Simulation summary

## Pb₄SeSnTe₄ (R-3m), (11-20) facet, 6.7 Å slab
DFT-PBEsol results
surface energy: 0.5 J m⁻²

## CrB-type yttrium monosilicide, (001) facet, 17.1 Å slab
DFT-PBEsol results
surface energy: 1.4 J m⁻²

## PuRh₃ (Pm-3m), (111) facet, 4.5 Å slab
SCAN+rVV10 results
remark: doubtful: it includes the strain energy of another functional's geometry
surface energy: 2.3 J m⁻²

## GeNi₄SiSr₂ (P-3m1), (10-10) facet, 3.5 Å slab
DFT-HSE06 results
remark: doubtful: it includes the strain energy of another functional's geometry
surface energy: 1.5 J m⁻²

## AuSbSn₄ (C2/c), (010) facet, 8.7 Å slab
DFT-r2SCAN results
remark: doubtful: it includes the strain energy of another functional's geometry
surface energy: 0.5 J m⁻²

## InPd₂U₂ (P4/mbm), (100) facet, 7.5 Å slab
SOGGA results
remark: doubtful: it includes the strain energy of another functional's geometry
surface energy: 1.6 J m⁻²

## CoCu₂Pt (I4/mmm), (100) facet, 5.5 Å slab
AM05 results
remark: doubtful: it includes the strain energy of another functional's geometry
surface energy: 2.4 J m⁻²

## Pd₄RhZn₅ (P4/mmm), (101) facet, 5.9 Å slab
DFT-PBEsol results
surface energy: 1.9 J m⁻²

## Co₂CuZr₂ (P4/mbm), (100) facet, 13.2 Å slab
PET-OMat-S (machine-learned potential) results
surface energy: 1.7 J m⁻²

## Pt₂Ru₅ (Immm), (010) facet, 5.7 Å slab
vdW-DF results
remark: doubtful: it includes the strain energy of another functional's geometry
surface energy: 2.5 J m⁻²

## Ag₅Au₆In (Immm), (001) facet, 18.2 Å slab
PET-MAD-S 1.6 (machine-learned potential) results
surface energy: 1.1 J m⁻²

## CoPRh (P4/nmm), (100) facet, 8.8 Å slab
DFT-PBEsol results
surface energy: 2.3 J m⁻²

## GaHf₆Sb₂ (P-62m), (10-10) facet, 6.5 Å slab
r2SCAN+D3(BJ)-ATM results
surface energy: 1.9 J m⁻²

## Hf₄N₄Ti (I4/m), (001) facet, 9.0 Å slab
DFT-PBEsol results
surface energy: 1.7 J m⁻²

## BaRh₂Sb (R-3m), (11-20) facet, 9.0 Å slab
DFT-r2SCAN results
surface energy: 1.0 J m⁻²

## MnCo (P-3m1), (10-10) surface, 8.5 Å film
DFT-PBEsol results
remark: doubtful
surface energy: 3.1 J m⁻²